Simulation summary

With DFT (r2SCAN), we obtain for ordered GaAs0.25P0.75 in P-43m a highest polar longitudinal frequency of 384 cm-1.
With r²SCAN+rVV10, we obtain for spinel CdSc2Se4 a mean phonon frequency (Cd) of 102 cm-1, a mean phonon frequency (Sc) of 198 cm-1 and a mean phonon frequency (Se) of 143 cm-1.
Calculations on MgMn3CrO8 in Cm with r²SCAN+U and HSE06 yield a highest polar longitudinal frequency of 717 cm-1.
Calculations on CsNdO2 in P6_3/mmc (absolute temperature 300 K) with DFT (r2SCAN) yield a lattice thermal conductivity (a) of 6.2 W/(m K), a lattice thermal conductivity (b) of 6.2 W/(m K) and a lattice thermal conductivity (c) of 3.8 W/(m K).
Calculations on AgAl3As2Te2 in P-4m2 with r²SCAN with spin–orbit coupling (remark: The undoped crystal's own electrons and holes change the coefficient by 10 μV/K or more up to 10¹⁸ per cm³ at 900 K, and the second set's often at heavier doping and lower temperature too. Those values hang on the gap, and on giving electrons and holes the same relaxation time. r2SCAN usually makes a gap too narrow. HSE06 gives these bands a gap of 1.46 eV) yield a undoped Seebeck coefficient with scattering by density of states (600 K) of -890 μV/K and a undoped Seebeck coefficient with scattering by density of states (900 K) of -586 μV/K.
Calculations on BaYCuS3 in Cmcm (absolute temperature 600 K) with DFT (r2SCAN) yield a cubic forces at classical thermal displacements percent of harmonic of 27, a four phonon percent of heat carrying phonons scattering of 22 and a tunnelling percent of conductivity of 15.
With DFT (r2SCAN), we obtain for kyawthuite (bismuth antimonate) (absolute temperature 600 K) a cubic forces at classical thermal displacements percent of harmonic of 19, a four phonon percent of heat carrying phonons scattering of 11 and a tunnelling percent of conductivity of 18.
Calculations on Y2Rh3Ga in R-3m with DFT (r2SCAN) yield a plasma energy of 3.9 eV, a root mean square Fermi speed of 0.48 ×10⁶ m/s, a coupling weighted logarithmic mean phonon energy of 13 meV, a coupling weighted root mean square phonon energy of 15 meV, a lambda times mean square phonon energy of 75 meV² and a phonon energy below which half of lambda lies of 13 meV.
With DFT (r2SCAN), we obtain for Na3LiPb2O6 in C2/m a vibrational free energy (50 K) of 52 meV/atom, a vibrational free energy (100 K) of 50 meV/atom, a vibrational free energy (200 K) of 39 meV/atom, a vibrational free energy (298 K) of 19 meV/atom, a vibrational free energy (600 K) of -82 meV/atom and a vibrational free energy (1000 K) of -272 meV/atom.
With DFT (r2SCAN), we obtain for Cu6ZnGe in P-6m2 an electron phonon coupling lambda of 0.30, a three lowest branches share of lambda of 27 %, a superconducting temperature of 0.00 K, a superconducting temperature anisotropic of 0.00 K, a Sommerfeld coefficient with phonon enhancement of 7.2 mJ/(K² mol of formula units) and a states of both spins at Fermi level of 0.29 per eV per atom.
Calculations on Sc4Sn2CN in P-3m1 with PBEsol with spin–orbit coupling yield a plasma energy of 4.2 eV, a root mean square Fermi speed of 0.51 ×10⁶ m/s, a states of both spins at Fermi level of 0.45 per eV per atom, an electron phonon coupling lambda of 0.26, a transport electron phonon coupling of 0.36 and a phonon energy below which half of the transport coupling lies of 13 meV.
Calculations on electrons in SmN in Fm-3m with hybrid DFT (HSE06) yield a highest power factor over relaxation time (300 K) of 8.6 ×10¹⁰ W/(m K² s), a highest power factor over relaxation time (600 K) of 23 ×10¹⁰ W/(m K² s) and a highest power factor over relaxation time (900 K) of 41 ×10¹⁰ W/(m K² s).
With DFT (r2SCAN), we obtain for Sr2AlSi3 in Imm2 a phonon-limited resistivity at 300 K of 38 μΩ cm.
With DFT (r2SCAN), we obtain for the O 1s core level of monoclinic ZrO2 in P21/c (reference: IrO2, in space group 136) a binding energy from the valence band top of 527.89 eV, a binding energy shift of -2.11 eV, an initial state part of the shift of -3.60 eV and a screening part of the shift of 1.48 eV.
With r²SCAN with spin–orbit coupling, we obtain for electrons in CuHg2GaS4 in I-4 (remark: The undoped crystal's own electrons and holes change the coefficient by 10 μV/K or more up to 10¹⁸ per cm³ at 600 K and up to 10¹⁹ at 900 K, and the second set's often at heavier doping and lower temperature too. Those values hang on the gap, and on giving electrons and holes the same relaxation time. r2SCAN usually makes a gap too narrow. HSE06 gives these bands a gap of 0.97 eV) a highest power factor over relaxation time (300 K) of 0.76 ×10¹⁰ W/(m K² s), a highest power factor over relaxation time (600 K) of 2.4 ×10¹⁰ W/(m K² s) and a highest power factor over relaxation time (900 K) of 5.0 ×10¹⁰ W/(m K² s).
Calculations on SrCaMgAsP in Cmc2_1 with r²SCAN and r²SCAN+rVV10 yield an electronic permittivity of 7.34, an ionic permittivity of 6.88, a refractive index of 2.71, a birefringence of 0.042, a reflectance below the gap of 0.212 and an electronic polarisability of 20.8 Å³ per formula unit.